Computed values

## surface reaction CHCHCHCCCHO_ads → CHCCCHO_ads + C2H2_ads over Mo(110)
harmonic transition-state theory on rev-vdW-DF2 results
remark: this method missed its lab check on barriers
log10 of the forward rate constant in s⁻¹ (200 °C): 9.4
log10 of the forward rate constant in s⁻¹ (300 °C): 10.0
log10 of the forward rate constant in s⁻¹ (400 °C): 10.5
log10 of the backward rate constant in s⁻¹ (300 °C, per site at unit coverages): 0.8